Calculated properties

NV⁻ center in 3C-SiC with 2.7% ¹³C and 7% ²⁹Si under (+2, +2, +2)% strain | r²SCAN hyperfine tensors | nuclear memories per centre 1.42
negatively charged NV defect in cubic SiC with two germanium atoms in cap positions, a strain of (0%, +0.6%, 0%) and isotopic abundances of 2.54% carbon-13 and 0.9% silicon-29 | VASP (HSE06) and PyCCE | nuclear memories per centre 0.411 | T_2* 2.79 µs | T_2 (Hahn echo) 1.52 ms
NV defect in diamond (charge state −1, cap and back Ge, 0.57% C-13) with strain components (+2, +2, −2) in percent | VASP (PBE) and PyCCE | nuclear memories per centre 0.178 | T_2* 4.26 µs | T_2 (Hahn echo) 1.70 ms